Simulation summary

Crystal  Space group  System  Method  Result
Ni2RhFe  P4/mmm  -  TPSS  computed energy gap 0.00 eV
Ag2CaBaAs2  P-3m1  +0.75% uniaxial strain parallel to [11-20]  HSE06  mean ε_trans -0.209 %